Calculated properties

Ga3Al5As3Sb5 (R3m, No. 160); PET-OMat-S (machine-learned potential); shear modulus (Hill average): 30.98 GPa; Young's modulus (Hill average): 77.47 GPa; elastic constant C11: 96.60 GPa; elastic constant C12: 30.52 GPa; elastic constant C13: 25.68 GPa; elastic constant C33: 108.3 GPa
CdF2 (Pnma), on the lattice of CaF2; r²SCAN; shear modulus (Hill average): 26.48 GPa; Young's modulus (Hill average): 71.94 GPa; Poisson's ratio (Hill average): 0.359; longitudinal speed of sound in a polycrystal: 4.218 km/s; transverse speed of sound in a polycrystal: 1.980 km/s; elastic Debye temperature: 287.3 K; vs measured: unstrained CdF2 (Fm-3m): shear modulus 33 GPa, Debye temperature 328 K; unstrained CdF2 (fluorite, Fm-3m): Poisson's ratio 0.36 (295 K, Hill average of single-crystal constants, ultrasonic pulse), longitudinal speed of sound 4.829 km/s (295 K, Hill average of single-crystal constants, ultrasonic pulse), transverse speed of sound 2.26 km/s (295 K, Hill average of single-crystal constants, ultrasonic pulse)
magnesium silver germanide (Mg4Ag3Ge) (R-3m, No. 166); PET-MAD-S 1.6 (machine-learned potential); shear modulus (Hill average): 22.55 GPa; Young's modulus (Hill average): 60.52 GPa; elastic constant C11: 112.5 GPa; elastic constant C12: 47.93 GPa; elastic constant C13: 32.54 GPa; elastic constant C33: 123.5 GPa
SnGe4Pb (P3m1, No. 156); PET-OMAD-S (machine-learned potential); shear modulus (Hill average): 22.21 GPa; Young's modulus (Hill average): 57.72 GPa; elastic constant C11: 79.98 GPa; elastic constant C12: 33.40 GPa; elastic constant C13: 28.76 GPa; elastic constant C33: 90.73 GPa